{"compound": "Pb2CdSeTe2", "space_group": "C2/m", "system": "(110) surface, 12.5 Å film", "method": "TPSS", "ionization energy [eV]": 4.78}